DFT results

Within optB88-vdW//rev-vdW-DF2, the reaction SiH4* → SiH3* + H* on Rh(111) precovered with 7.0 Cl per nm² (1.01 nm² cell) (remark: the same calculation in rev-vdW-DF2 missed its lab check on clean surfaces' barriers) is found to have a transition-state energy referenced to the vapor-phase reactant of -0.92 eV.
the reaction Ir(acac)3* → Ir(CH3C(O)CC(CH3)O)(acac)2* + H* on Ir(111) precovered with 11.2 Al per nm² (1.61 nm² cell, acac: acetylacetonate) was studied in rev-vdW-DF2 (remark: this method missed its lab check on clean surfaces' barriers; the surface itself rearranges; the layer rearranges into a higher form than its reference, and a lower one may exist; the search may have missed a lower arrangement of the layer), where its transition-state energy referenced to the vapor-phase reactant equals -2.14 eV and its transition-state destabilisation relative to the clean surface, both energies referenced to the gas (positive = less stable) equals -0.42 eV.
Within rev-vdW-DF2, HCOOH* → HCOO* + H* on Mo(110) already carrying 8.9 × 10¹⁴ Cl adatoms/cm² (1.12 nm² surface supercell) (remark: this method missed its lab check on clean surfaces' barriers; the layer rearranges into a higher form than its reference, and a lower one may exist; any barrier to entering the layer is left out) is found to have a transition-state energy referenced to the vapor-phase reactant of 0.26 eV.
the reaction Ru(acac)3* → Ru(CH3C(O)CHC(CH2)O)(acac)2* + H* on Ru(0001) precovered with 5.7 NH per nm² (1.59 nm² cell, acac: acetylacetonate) was studied in rev-vdW-DF2 (remark: this method missed its lab check on clean surfaces' barriers), where its transition-state energy referenced to the vapor-phase reactant equals -1.96 eV and its transition-state destabilisation relative to the clean surface, both energies referenced to the gas (positive = less stable) equals 1.10 eV.
the reaction Al(CH3CH(CH2)CH3)2(dmap)* → Al(CH3CH(CH2)CH3)(dmap)* + CH3CH(CH2)CH3* on Al-terminated θ-CuAl2(001) (dmap: 1-dimethylamino-2-propoxide) was studied in RPBE//rev-vdW-DF2, where its transition-state energy referenced to the vapor-phase reactant equals 1.10 eV.
Within RPBE//rev-vdW-DF2, the reaction CH3CH(CH3)NCHCH3* → CH3CH(CH3)NCCH3* + H* on Si-terminated CoSi2(111) (remark: the barrier may be too low, as DFT didn't follow the whole path) is found to have a transition-state energy referenced to the vapor-phase reactant of 0.56 eV.
the surface reaction SiH₃Cl_ad → SiH₂Cl_ad + H_ad on Si-terminated MoSi₂(112) (tetragonal phase) in the presence of 14.5 coadsorbed F per nm² (1.24 nm² surface supercell) was studied in RPBE//rev-vdW-DF2 (remark: the layer has a lower arrangement that the search missed; the surface itself rearranges; the layer rearranges into a higher form than its reference, and a lower one may exist; may include a further rebuilding of the surface), where its transition-state energy referenced to the vapor-phase reactant equals 2.14 eV.
Within optB88-vdW//rev-vdW-DF2, TiI₄* → TiI₃* + I* on C49 TiSi₂(021) (Si-terminated, a < c < b setting) (remark: the same calculation in rev-vdW-DF2 missed its lab check; the saddle has no imaginary mode on a rigid slab; the surface itself rearranges; it probably has a faster way to split) is found to have a transition-state energy referenced to the vapor-phase reactant of -1.81 eV.
the reaction cyclo[CH2CH2CH2CH2CHCH]* → cyclo[CH2CH2CH2CHCHCH]* + H* on Cu(111) was studied in RPBE//rev-vdW-DF2, where its transition-state energy referenced to the vapor-phase reactant equals 1.87 eV.